SrAgCuTe2 (Pnma) was studied in HSE06+D3, where its formation energy from the elements equals -0.86 eV/atom.

Gd2S3 (gadolinium sesquisulfide) (Pnma) was studied in DFT (r2SCAN), where its formation energy from the elements equals -2.36 eV/atom.

Within r²SCAN0, Mg16HfSi7O32 (P-43m) is found to have a formation energy from the elements of -3.11 eV/atom.

InNbMoO7 (P21/m) was studied in r²SCAN+rVV10, where its formation energy from the elements equals -2.32 eV/atom.

Within DFT (r2SCAN), Mn2FeCr5N8 (P4/mmm) is found to have a formation energy from the elements of -0.66 eV/atom.

Cs2MgTe2 (P42/mcm) was studied in r²SCAN+rVV10, where its formation energy from the elements equals -1.25 eV/atom.

Within DFT (r2SCAN), CsGdF4 (Pnma) is found to have a formation energy from the elements of -3.92 eV/atom.

Within DFT (r2SCAN), orthorhombic NdVO3 is found to have a formation energy from the elements of -3.24 eV/atom.

Within hybrid DFT (HSE06), AgPb4V3O12 (P63) is found to have a formation energy from the elements of -1.82 eV/atom.

Within hybrid DFT (HSE06), LaPaO4 (I41/amd) is found to have a formation energy from the elements of -3.82 eV/atom.

Within r²SCAN+U, K2MoSi3O9 (P-1) is found to have a formation energy from the elements of -2.76 eV/atom.

ScS2 (P-1) was studied in DFT (r2SCAN), where its formation energy from the elements equals -1.76 eV/atom.

Within DFT (r2SCAN), KBa7Ni9Ru3Zn4GeAs15 (Pmm2) is found to have a formation energy from the elements of -0.71 eV/atom.

Within r²SCAN+rVV10, GdMnSc30Te16S32 (Pmm2) is found to have a formation energy from the elements of -1.89 eV/atom.

Ca9Pt2O9 (I4/mmm) was studied in DFT (r2SCAN), where its formation energy from the elements equals -2.78 eV/atom.

Within DFT (PBEsol), Hf2GaC (P63/mmc) is found to have a formation energy from the elements of -0.81 eV/atom.